First-principles data

| Crystal | Space group | Theory | Result |
|---|---|---|---|
| PmTa26C27 | P-3m1, #164 | r²SCAN | shear modulus 221 GPa; Young's modulus 541 GPa |
| MgZr3N(111) surface | Pm-3m, #221 | r²SCAN | work function 4.23 eV |